DFT results

r²SCAN gives tetragonal Mo5 Ta4 Ti1 (P4/mmm, tetragonal) an elastic constant (C11) of 353 GPa, an elastic constant (C12) of 157 GPa, an elastic constant (C13) of 172 GPa, an elastic constant (C33) of 332 GPa, an elastic constant (C44) of 38.1 GPa and an elastic constant (C66) of 50.4 GPa.